Calculated properties

We ran r2SCAN on O interstitial near the amorphous Al2O3/amorphous In3GaZn2O8 interface (3.6 Å into the amorphous Al2O3 from interface 1, bonded to 1 Al + 1 In + 1 O at charge +1, bonded to 3 Al at charge -2) (remark: one site in one model; shallow levels aren't counted) and found that its lowest-formation-energy charge state with the Fermi level at the valence band edge of amorphous In3GaZn2O8 is 0.00 e and its equilibrium charge state at E_F = E_C in a-In3GaZn2O8 is -2 e.
We ran HISS on an O vacancy with added N near the interface of amorphous HfO2 on amorphous In3GaZn2O8 (0.0 Å into the amorphous HfO2 from interface 2) (remark: one site in one model; shallow levels aren't counted; a nearby site is lower; a lower state of another sort isn't counted; includes a wider rearrangement of the stack; a more oxidized form may be more stable) and found that its lowest-formation-energy charge state with the Fermi level at the valence band edge of amorphous In3GaZn2O8 is 5 e.